DFT results

Na₂HgF₆ (space group Fm3̄m) by DFT (PBEsol) => formation energy from the elements -1.6 eV atom⁻¹
CuHg₂GaSe₃S (space group Cc) by DFT (PBEsol) => formation energy from the elements -0.3 eV atom⁻¹
Pt₃AuSi₆ (space group R3̄m) by hybrid DFT (HSE06) (remark: doubtful: it includes the strain energy of another functional's geometry) => formation energy from the elements -0.4 eV atom⁻¹
Ti2NbSn (space group P42/mmc) by TM (remark: doubtful: it includes the strain energy of another functional's geometry) => formation energy from the elements -0.3 eV atom⁻¹
WCo₂Al (space group Fm3̄m) by DFT-LDA => formation energy from the elements -0.2 eV atom⁻¹
MgHf4N5 (space group Immm) by DFT (r2SCAN) (remark: doubtful: two programs disagree under PBEsol) => formation energy from the elements -1.8 eV atom⁻¹
Tl₂CdZnF₆ (space group Fm3̄m) by DFT (PBEsol) => formation energy from the elements -2.0 eV atom⁻¹
ZrSiC₂ (space group P6₃mc) by WC => formation energy from the elements 0.0 eV atom⁻¹
BaCaRu₂O₆ (space group P3m1) by DFT (PBEsol) => formation energy from the elements -1.8 eV atom⁻¹
La₂NBr₂ (space group P3̄m1) by r2SCAN+D3(BJ) => formation energy from the elements -2.1 eV atom⁻¹
PbZn₃S₃Te (space group R3m) by DFT (PBEsol) => formation energy from the elements -0.5 eV atom⁻¹
SiC₇ (space group Cm) by AM05 => formation energy from the elements 0.4 eV atom⁻¹
UPS (space group I4/mmm) by MACE-MPA-0 (machine-learned potential) => formation energy from the elements -1.2 eV atom⁻¹
Sr₂BaBN₃ (space group P4/mmm) by MACE-MPA-0 (machine-learned potential) => formation energy from the elements -0.9 eV atom⁻¹
Rh2Mg2Sn (space group P-3m1) by r2SCAN+SOC => formation energy from the elements -0.5 eV atom⁻¹
Ag₃SeH (space group Pm3̄m) by PET-MAD-S 1.6 (machine-learned potential) => formation energy from the elements 0.1 eV atom⁻¹